Calculated properties

Q: What does r2SCAN give for ZrSbSe (Pnma, orthorhombic) (elements: metals)?
A: The minimum anti-site pair energy is 2.55 eV.

Q: What does r2SCAN give for Pt5Ge (C2/m)?
A: The minimum anti-site pair energy is 1.19 eV.

Task: estimate the r2SCAN result for BiScTe3 (R3m, rhombohedral).
Answer: minimum anti-site pair energy 0.02 eV

Q: What does r2SCAN give for Sc2Te (Pnma, orthorhombic)?
A: The minimum anti-site pair energy is 2.80 eV.

Q: What does HSE06 give for Ag2HgGeSe2S2 (Pmn21) (elements: metals)?
A: The minimum anti-site pair energy is 0.18 eV.

Task: estimate the r2SCAN+rVV10 result for Hg2In2Te (R-3m, rhombohedral).
Answer: minimum anti-site pair energy 0.27 eV

Task: estimate the r2SCAN result for MgZnO2 (P3m1).
Answer: minimum anti-site pair energy -0.01 eV

Task: estimate the r2SCAN result for MgZr5In3 (P6_3/mcm, hexagonal).
Answer: minimum anti-site pair energy 0.67 eV

Q: What does r2SCAN give for Mn3B2 (P4/mbm, tetragonal) (remark: another defect is cheaper)?
A: The minimum anti-site pair energy is 3.87 eV.

Q: What does r2SCAN+rVV10 give for Li2SrBi2 (P4/nmm, tetragonal)?
A: The minimum anti-site pair energy is 1.08 eV.

Q: What does r2SCANh give for MgTi4N5 (I4/m, tetragonal) (elements: metals)?
A: The minimum anti-site pair energy is 0.10 eV.

Q: What does r2SCAN give for BaHoAgTe3 (Cmcm, orthorhombic) (remark: another defect is cheaper)?
A: The minimum anti-site pair energy is 1.82 eV.